| Compound | Symmetry | Case | Theory | Remark | Result |
|---|---|---|---|---|---|
| tungstenite (tungsten disulfide) | P63/mmc | H_i, 2H polytype, at the measured lattice, charge +1, D3h symmetry, local vibrational mode: the 2nd highest of 3 | r²SCAN | - | isotope shift of the harmonic wavenumber (D in place of the defect's H) -201.9 cm-1; harmonic H/D wavenumber ratio (D in place of the defect's H) 1.372 |
| Ir(cyclo[CCHCHCHCH])(C2H4)2 adsorbed on Al/Ir-terminated IrAl(110) | - | - | rev-vdW-DF2 | - | shortest bond from adsorbate Ir to surface Al 2.45 Å; shortest bond from adsorbate Ir to surface Ir 2.73 Å; shortest bond from adsorbate C to surface Ir 2.17 Å; shortest bond from adsorbate C to surface Al 2.09 Å; longest Ir-C bond length within the adsorbate 2.23 Å; longest C-C bond length within the adsorbate 1.50 Å |
| a-InGaZnO (In:Ga:Zn = 1:1:2) | - | Ga atom (neighbours O at 1.82, 1.86 and 1.86 Å; nearest metal Zn at 2.88 Å; 1.59 Å from the defect) with the most spin in its sphere at an O vacancy (charge +1; the missing O was bonded to 1 Ga and 3 Zn; nearest metals Ga at 1.6 Å, Zn at 2.0 Å, Zn at 2.1 Å, Zn at 2.3 Å and Zn at 3.3 Å) | r²SCAN | not checked against measurements; a learned potential made the glass; this method's Ga and In couplings were 30 to 70% too small in two measured radicals; the isotropic part lacks core polarization; this form is never the stable one in HSE06 | isotropic ⁶⁹Ga hyperfine coupling 1183 MHz; principal ⁶⁹Ga hyperfine value (smallest in size) 1121 MHz; principal ⁶⁹Ga hyperfine value (middle in size) 1124 MHz; principal ⁶⁹Ga hyperfine value (largest in size) 1305 MHz |
| second intermediate in the aqueous cleavage of the Si-N bond of SiF3-NHSiH3 (a cluster model of silicon nitride) by water (helped by F⁻) | - | 3 further explicit waters, etchant at 1 mol/L, associative path; at this point: adduct | B3LYP-D4/C-PCM | - | Si-N distance (bond to the leaving group) 1.817 Å; Si-O distance (new bond) 1.940 Å; angle between the new bond and the bond to the leaving group 90 degrees |
| Ni1 Sb1 Zn1 | F-43m | DFT-r2SCAN optimised crystal structure | GGA-PBEsol | - | ballistic conductance per area (across the (001) plane) 0.754 ×10¹⁵ S/m²; ballistic conductance per area (across the (110) plane) 0.742 ×10¹⁵ S/m²; ballistic conductance per area (across the (111) plane) 0.779 ×10¹⁵ S/m² |
| reaction MoHCl2(g) → MoCl2(g) + H(g) | - | - | r2SCAN-D4//ωB97X-D3(BJ) | not checked against measurements | bond dissociation energy at 0 K 2.49 eV |
| wurtzite GaN | P63mc | Be on Ga's site, in its lowest form at each charge | DD-r2SCAN | not checked against measurements | relaxation volume (charge -1, Fermi level at the valence band top) -6.6 Å³; relaxation volume (charge -1, Fermi level at the conduction band bottom) -12.6 Å³; slope of the formation energy with tensile biaxial strain in the (001) plane (charge -1, Fermi level at the valence band top) 160 meV/%; slope of the formation energy with tensile strain under uniaxial stress along [100] (charge -1, Fermi level at the valence band top) 54 meV/% |
| CH3Cl adsorbed on Rh(111) | - | - | rev-vdW-DF2 | - | shortest bond from adsorbate Cl to surface Rh 2.44 Å; longest C-H bond length within the adsorbate 1.10 Å; C-Cl bond length within the adsorbate 1.82 Å |
| InGaZnO4 (amorphous, low density, 4.75 g/cm³) | - | O atom (bonded to 2 Ga and 1 Zn; 2.87 Å from the defect) at an O vacancy holding one H (charge -1; as H on metal; the missing O was bonded to 2 In and 1 Ga; nearest metals Ga at 1.6 Å, In at 2.3 Å, Ga at 3.3 Å, In at 3.6 Å and In at 3.7 Å) | r²SCAN | not checked against measurements; a learned potential made the glass; metals trap two of the electrons, and in HSE06 such forms are almost never as stable as charge +1; without the cell's charged background, about 0.2 eV higher per unit of positive charge; with the core hole its sign may differ | initial-state O 1s binding-energy shift (relative to its element's mean in the defect-free film) -0.04 eV; initial-state O 1s binding-energy shift (relative to the same atom without the defect) -0.21 eV |
| Si-O bond breaking by H3PO4(aq) plus H3O⁺(aq) in SiO2 modeled as a SiF3-OSi(OH)3 cluster | - | 3 more waters included explicitly, 1 mol dm⁻³ etchant with its components already associated, proceeds associatively | ωB97M-V/C-PCM//B3LYP-D4 | this method missed its lab check; the change with temperature is unreliable | log10 of the Eyring rate per bond in s⁻¹ (80 °C, 1 mol/L of preassociated etchant) 1.3; log10 of the Eyring rate per bond in s⁻¹ (160 °C, 1 mol/L of preassociated etchant) 1.3 |
| isolated Ti atom on a suspended pristine 1H-MoSe2 monolayer | - | - | HSE06+rVV10 on r2SCAN+rVV10 geometries | not checked against measurements; a trap on the path costs more to leave; assumes that the spin changes freely | barrier to pass through the sheet from where it lands 0.86 eV |
| gas-phase dissociative electron attachment e⁻ + Y(EtCp)3 → Y(EtCp)2⁻ + EtCp | - | - | B2GP-PLYP-D3(BJ)//ωB97X-D3(BJ) | not checked against measurements | thermochemical threshold energy at 0 K 3.96 eV |
| Sn-site Bi in free-standing 1T-SnSe2 single layer | - | - | r2SCAN+rVV10 + SOC | such values missed their lab check | transition level above valence band (+2/+1) -0.75 eV; transition level below conduction band (+2/+1) 1.83 eV; transition level relative to the vacuum level (+2/+1) -7.05 eV; transition level above valence band (+1/0) -0.02 eV; transition level below conduction band (+1/0) 1.09 eV; transition level relative to the vacuum level (+1/0) -6.31 eV |
| NH3 on clean MgO(100) | - | coverage 0.71 × 10¹⁴ cm⁻², molecular state | RPA@PBEsol//r2SCAN+rVV10 | - | adsorption energy (negative if bound) -0.54 eV |
| one W atom on free-standing monolayer 1H-NbS2 with one S vacancy in the upper face | - | - | r2SCAN+rVV10 on rev-vdW-DF2 geometries | this method missed its lab check; noisy, as this method makes the sheet falsely magnetic | energy relative to the free atom (at the transition state for passing through) -4.41 eV; energy relative to an adatom on the pristine sheet (at the transition state for passing through) 1.96 eV |
| amorphous In-Zn oxide (In:Zn = 1:3) | - | Zn atom (bonded to 4 O; 3.24 Å from the defect) at an O vacancy (charge 0; the missing O was bonded to 2 In and 2 Zn; nearest metals In at 1.4 Å, Zn at 2.1 Å, In at 2.7 Å, Zn at 3.2 Å and Zn at 3.3 Å) | HSE06 on r2SCAN geometries | such values missed their lab check; a learned potential made the glass; includes a lasting rearrangement of the glass | quadrupole coupling C_Q of ⁶⁷Zn 15.4 MHz |
| a free-standing (101) film of 8 cation layers cut from polar orthorhombic (Pca21) HfO2 | - | polar axis c, 1×2 cell, with 3 × (OH⁻ added on the positive face and H⁺ added on the negative face) per 73 Å² cell | r2SCAN+rVV10 | not checked against measurements | spacing between cation layers 7 and 8 (counted from the polarization's positive face) 1.706 Å |
| gaseous GeH2MeCl | - | name: chloro(methyl)germane | ωB97X-D3(BJ) | - | H-Ge-H angle 111 degrees |
| a stack of MoS2, WS2 and WS2 (bottom to top) in AbA BcB AbA stacking | - | sites lettered from the bottom, anions in capitals, strained to a common lattice | optB86b-vdW | not checked against measurements | theoretical band gap 1.04 eV |
| Cl on O's site in amorphous In-Ga oxide (In:Ga = 1:1) | - | at an O site originally bonded to Ga at 1.84 Å, Ga at 1.86 Å, In at 2.08 Å, Fermi level at the conduction band minimum, against ½Cl2 and ½O2 | HISS | a learned potential made the glass; not checked against measurements; one site in one model; the ion has left its site, so it's more like an interstitial near a neutral vacancy | formation energy (charge -1) 3.89 eV |
| gaseous HfCl3(SMe) | - | name: trichloro(methanethiolato)hafnium | ωB97M-V//ωB97X-D3(BJ) | - | Hf 5d share of the extra electron's orbital in the relaxed anion 65 %; Hf 6s share of the extra electron's orbital in the relaxed anion 13 %; Cl 3p share of the extra electron's orbital in the relaxed anion 9 %; share of the extra electron's orbital in the relaxed anion that lies outside the free atoms' occupied shells 9 %; root-mean-square radius of the extra electron's orbital in the relaxed anion 1.8 Å |
| Heusler Ni2HfGa | - | DFT-r2SCAN optimised crystal structure | r2SCAN + Boltzmann transport with a constant mean free path | this method missed its lab check; the mean Hall coefficient's sign depends on the scattering that is assumed; the bands' parts of the mean Hall coefficient nearly cancel, so unequal scattering could change even its sign | ordinary weak-field Hall coefficient at 295 K (negative if electron-like) -0.027 ×10⁻¹⁰ m³/C |
| adatom of H on the S face on free-standing monolayer WSSe (Janus 2H) | - | - | r2SCAN+rVV10 + SOC | the same atoms are lower as another defect; such values missed their lab check | transition level above valence band (+1/0) 0.89 eV; transition level below conduction band (+1/0) 0.69 eV; transition level relative to the vacuum level (+1/0) -4.53 eV; transition level above valence band (0/-1) 1.58 eV; transition level below conduction band (0/-1) 0.00 eV; transition level relative to the vacuum level (0/-1) -3.84 eV |
| N1 Ni2 W3 | P4132 | DFT-r2SCAN optimised crystal structure | r2SCAN + SOC + Boltzmann transport with a constant mean free path | not checked against measurements | transverse orbital magnetoresistance Δρ/ρ (averaged over three axes, with field times mean free path at 100 T nm) 2.7 %; transverse orbital magnetoresistance Δρ/ρ (averaged over three axes, with field times mean free path at 1000 T nm) 62 %; longitudinal orbital magnetoresistance Δρ/ρ (averaged over three axes, with field times mean free path at 100 T nm) 1.4 %; longitudinal orbital magnetoresistance Δρ/ρ (averaged over three axes, with field times mean free path at 1000 T nm) 16 % |